## ZnSe (P4₂/mnm)
B1WC results
strong-absorption onset (α = 10 μm⁻¹): 3.781 eV
index of refraction at 193 nm: 2.265
Im(ñ) at 193 nm: 1.743
experimental value: ZnSe (F-43m): refractive index = 2.4 (at 2500 nm)